Simulation summary

At the r2SCAN level, rhombohedral Cu3 F3 Mo1 O3 (space group R3) (remark: without LO-TO splitting) shows a highest zone-center phonon frequency of 746 cm-1.